| Compound | Symmetry | System | Method | Remark | Formation energy [eV atom⁻¹] |
|---|---|---|---|---|---|
| C1 N1 Zr2 | #123 | P4/mmm ordered phase, 22% dissimilar pairs | PBE | - | -1.4 |
| Ba2TiTaO6 | P4/mmm | - | PBE | - | -3.0 |
| Co1 Fe2 Ni2 Pt3 | #47 | - | MACE-MPA-0 (machine-learned potential) | - | -0.2 |
| C1 N3 V1 Zr3 | #38 | - | MACE-MPA-0 (machine-learned potential) | - | -1.3 |
| InGe2NbO6 | P4/mmm | - | r2SCAN | doubtful: it includes the strain energy of another functional's geometry | -1.4 |
| Ag1 Cu1 Ge1 O3 | #25 | - | PBE | - | -0.8 |
| Li1 Mg1 O4 V1 | #63 | - | PBE+U | - | -2.7 |
| Al3 N1 Sb2 | #71 | - | PET-OMAD-S (machine-learned potential) | doubtful: it includes the strain energy of another functional's geometry | -0.1 |